First-principles data

r2SCAN on HSE06 geometries predicts that the (C_O–Ge_Zr) defect complex in monoclinic zirconia (charge -1, spin 1/2, on the O site with 4 Zr at a mean 2.21 Å, about C1 symmetry, nucleus: Zr with 6 O at 2.07 to 2.29 Å and 1 C at 2.50 Å, 2.5 Å from the atom with the most spin) (remark: this charge is never the stable one) has a ⁹¹Zr nuclear quadrupole coupling constant (NQCC) of -27.3 MHz and a spin-up minus spin-down electron count in the atom's Voronoi cell of 0.009 electrons.
DD-PBE0 on HSE06 geometries predicts that N on O's site next to Si on Hf's site in HfZrO4 [Pc] (polar orthorhombic phase, Hf and Zr in alternate (001) planes, charge 0, spin 1/2, on the O site with 2 Hf and 1 Zr at a mean 2.11 Å, about C1 symmetry, nucleus: Zr with 6 O at 2.11 to 2.31 Å and 1 N at 2.32 Å, 2.32 Å from the atom with the most spin) (remark: this charge is never the stable one) has a ⁹¹Zr nuclear quadrupole coupling constant (NQCC) of -31.6 MHz and a spin-up minus spin-down electron count in the atom's Voronoi cell of -0.007 electrons.
DD-PBE0 on HSE06 geometries predicts that the (Zr_Y–H_i) defect complex in C-type yttrium oxide (charge -1, spin 1/2, on the Y site with 6 O at a mean 2.28 Å, about C1 symmetry, nucleus: Zr with 6 O at 2.15 to 2.26 Å, part of the defect and with the most spin) (remark: not checked against measurements) has a ⁹¹Zr nuclear quadrupole coupling constant (NQCC) of -33.4 MHz.
r2SCAN on HSE06 geometries predicts that Y on Al's site next to Zr on Al's site in wurtzite AlN [P63mc] (charge -1, spin 1, about Cs symmetry, nucleus: Zr with 5 N at 2.10 to 2.79 Å, part of the defect and with the most spin) (remark: not checked against measurements; sensitive to the k-mesh) has a ⁹¹Zr nuclear quadrupole coupling constant (NQCC) of -29.5 MHz.
hybrid DFT (HSE06) gives the (Hf_Si–Zr_Si) defect complex in alpha-quartz silica [P3221] (charge -1, spin 1/2, about C1 symmetry, nucleus: Zr with 4 O at 1.97 to 2.00 Å, part of the defect and with the most spin) (remark: not checked against measurements; a lower, rearranged state exists; the sign means little, as η is near 1) a ⁹¹Zr nuclear quadrupole coupling constant (NQCC) of 56.4 MHz and a quadrupolar asymmetry parameter ηQ of 0.90.
hybrid DFT (HSE06) predicts that the (Ge_Al–Zr_Al) defect complex in corundum (alumina) (charge -1, spin 1/2, about C3 symmetry, nucleus: Zr with 6 O at 2.01 to 2.18 Å, part of the defect, 2.68 Å from the atom with the most spin) has a ⁹¹Zr nuclear quadrupole coupling constant (NQCC) of -10.1 MHz, a quadrupolar asymmetry parameter ηQ of 0.00, a spin-up minus spin-down electron count in the atom's Voronoi cell of 0.191 electrons, an atomic s spin population ρs (PAW sphere) of 0.023 electrons, a p contribution to the site's PAW-sphere spin magnetisation of 0.002 electrons and a d-projected spin magnetization within the atom's PAW sphere of 0.139 electrons.
r2SCAN on HSE06 geometries predicts that the (V_O–V_Si) defect complex in zircon (ZrSiO4) (charge -1, spin 1/2, about C1 symmetry, nucleus: Zr with 8 O at 1.92 to 2.38 Å, 4.51 Å from the atom with the most spin) (remark: this charge is never the stable one; the sign means little, as η is near 1) has a ⁹¹Zr nuclear quadrupole coupling constant (NQCC) of 42.0 MHz.
hybrid DFT (HSE06) gives the (Zr_Ga–O_i) defect complex in β-gallium oxide (charge 0, spin 1/2, on the Ga site with 6 O at a mean 2.00 Å, about C1 symmetry, nucleus: Zr with 7 O at 2.05 to 2.24 Å, part of the defect, 2.08 Å from the atom with the most spin) (remark: this charge is never the stable one) a ⁹¹Zr nuclear quadrupole coupling constant (NQCC) of -33.1 MHz, a quadrupolar asymmetry parameter ηQ of 0.77, a spin-up minus spin-down electron count in the atom's Voronoi cell of -0.015 electrons, an atomic s spin population ρs (PAW sphere) of -0.003 electrons, a p contribution to the site's PAW-sphere spin magnetisation of -0.001 electrons and a d-projected spin magnetization within the atom's PAW sphere of -0.012 electrons.
hybrid DFT (HSE06) gives the (Mg_In–Zr_In) defect complex in cubic indium oxide (charge +1, spin 1/2, on the In site with 6 O at a mean 2.18 Å and the In site with 6 O at a mean 2.19 Å, about C1 symmetry, nucleus: Zr with 6 O at 2.05 to 2.20 Å, part of the defect, 4.98 Å from the atom with the most spin) a ⁹¹Zr nuclear quadrupole coupling constant (NQCC) of 34.0 MHz, a quadrupolar asymmetry parameter ηQ of 0.17 and a spin-up minus spin-down electron count in the atom's Voronoi cell of 0.000 electrons.
DD-PBE0 on HSE06 geometries gives La on Hf's site next to Zr on Hf's site in monoclinic HfO2 [P21/c] (charge 0, spin 1/2, about C1 symmetry, nucleus: Zr with 7 O at 1.97 to 2.27 Å, part of the defect, 3.89 Å from the atom with the most spin) a ⁹¹Zr nuclear quadrupole coupling constant (NQCC) of 31.0 MHz and a spin-up minus spin-down electron count in the atom's Voronoi cell of 0.000 electrons.